Compound  Case  Theory  Remark  Result
magnesium substituting for gallium near the interface of amorphous SiO2 on amorphous InGaZnO4  2.7 Å into the a-InGaZnO4 from interface 1  TASK  one site in one model; a metastable level in HSE06; the glass itself may hold the carrier; the same calculation in HSE06 missed its lab check  (0/-1) charge transition level above the VBM of amorphous InGaZnO4 0.07 eV
substitutional carbon (C_O) with additional hydrogen near the a-Al2O3/a-InGaZnO4 heterointerface  2.8 Å into the a-InGaZnO4 from interface 1  HISS  one site in one model; one charge is only metastable; the glass itself may hold the carrier; the passivant doesn't stay bonded at the defect; includes a wider rearrangement of the stack; an unsure charge correction; its depth differs with its charge; the same calculation in HSE06 missed its lab check  (+7/+5) charge transition level above the VBM of amorphous InGaZnO4 3.57 eV